HSE06-D3(BJ)//r²SCAN+rVV10 with a CCSD(T) cluster correction predicts that the etch step (*O)3Zr(OH) + HF(g) → (*O)3ZrF + H2O(g) (HF replacing OH; Zr in place of the reacting Si atom) on (101) surface of α-cristobalite SiO2 with a single-silanol density of 4.9 nm⁻² (1.63 nm² cell) (remark: not checked against measurements) has an overall reaction energy (isolated reactants to isolated products) of -0.49 eV, a ΔE_rxn from isolated reactants to adsorbed products (before desorption) of -1.17 eV and a desorption energy of the gas-phase product of 0.68 eV.